DFT results

* TlSbP2S6 [P21], P vacancy, site 2a at 0.19 0.29 0.33, in the growth that favours it most: r2SCAN+rVV10 with HSE06 band edges (remark: further charges may be stable; From another starting structure this defect rearranged the whole cell, so a lower form exists, its energies are upper limits, and its levels may be wrong) formation energy at the VBM for charge state +1 0.16 eV, formation energy at the VBM for charge state -1 2.31 eV, formation energy at the VBM for charge state -3 5.37 eV
* AlSiSe₃ [P3̄1m, trigonal], self-trapped hole (STH): r2SCAN+rVV10 (remark: no self-trapped carrier was found) polaron stabilization energy 0.00 eV
* Os₄NdP₁₂ skutterudite (2 1 1) surface, top layer P, then P and NdOs₂ and, on the other side, top layer P, then P, P and Os₂P₂: r2SCAN meta-GGA mean specific surface energy 1.90 J/m², isotropic part of the mean tensile surface stress 0.4 N/m
* Ba2La2Se5 [Cmce], (001) surface, ending in half a plane of Ba2Se over LaSe2, from the bulk band edges: r2SCAN+rVV10 IP 4.22 eV
* VAgTeO₅ (0 0 1) surface [P2₁/c, monoclinic], top layer 2 O, then V, from the bulk band edges: r2SCAN meta-GGA IP 6.79 eV
* ordered ZnSe₀.₂₅S₀.₇₅ [P4̄3m, cubic], Se interstitial: HSE06 hybrid DFT transition level ε(+2/+1) measured from the VBM 0.36 eV, transition level ε(+2/+1) measured down from the CBM 2.70 eV, transition level ε(+1/0) measured from the VBM 0.57 eV, transition level ε(+1/0) measured down from the CBM 2.49 eV
* ordered Sc₀.₅Al₀.₅N [Pmc2₁, orthorhombic], Mg dopant on a Sc site: HSE06 hybrid DFT (remark: further charges may be stable) transition level ε(0/-1) measured from the VBM 0.56 eV, transition level ε(0/-1) measured down from the CBM 3.67 eV
* Al₆AuDy₂Si₄ (0001) surface [R3̄m, rhombohedral], top layer Al, then Si: r2SCAN meta-GGA work function 4.14 eV
* Ni₃Ca₂O₈ (1 1 0) surface [C2/m, monoclinic], top layer O, then O and Ca, from the bulk band edges: HSE06 hybrid DFT IP 6.64 eV
* Cu2HgSiSeS3 [Pmn21], random alloy: r2SCAN meta-GGA mixing energy per atom (ΔE_mix) 5.2 meV per atom, Ω (regular solution model) 0.055 eV per shared site, volumetric mass density 5.51 g cm⁻³, excess volume relative to Vegard's law 0.0 %
* double perovskite ScNaCs₂F₆, Sc on the Na site, growth conditions giving the lowest defect formation energy: r2SCAN with HSE06 band edges formation energy (EF = Eg/2) -3.73 eV
* Al₄PdY₅ [P4/mmm, tetragonal], neutral missing Pd atom, μ_Pd at the Pd-rich limit: r2SCAN meta-GGA unrelaxed defect formation energy 2.22 eV, change in total magnetic moment 0.0 μB
* Ba₄Nb₁.₅Ta₀.₅O₉ [P6₃/m, hexagonal], random substitutional alloy: r2SCAN meta-GGA mean separation between nearest-neighbor niobium and oxygen atoms 2.03 angstrom, mean separation between nearest-neighbor tantalum and oxygen atoms 2.02 angstrom
* rock-salt magnesium selenide, As dopant on a Se site: r2SCAN with HSE06 band edges (remark: further charges may be stable) spectral width of the emission at T = 300 K (e⁻ capture, initial q = 0) 0.42 eV
* Sn₂Ba₃ [P4₃2₁2, tetragonal], As dopant on a Sn site, growth conditions giving the lowest defect formation energy: r2SCAN with HSE06 band edges (remark: further charges may be stable) formation energy at the VBM for charge state +1 0.44 eV, formation energy at the VBM for charge state -1 1.87 eV
* Pd₂B (0 1 0) surface [Pnnm, orthorhombic], top layer Pd, then B: r2SCAN meta-GGA surface formation energy 1.71 J/m²